{"compound": "WGaSi", "space_group": "Pbcm", "method": "r²SCAN", "magnetization M [μB/atom]": 0.00}
{"compound": "NiV2O6", "space_group": "P-1", "method": "r2SCAN+U", "density [g/cm3]": 4.36, "energy relative to competing phases [meV/atom]": 0}
{"compound": "Hf4O5H6", "space_group": "P21/m", "method": "r²SCAN", "magnetization M [μB/atom]": 0.00}
{"compound": "CrWF7", "space_group": "P-1", "method": "r2SCAN+U+rVV10", "formation energy from the elements [eV per atom]": -2.80}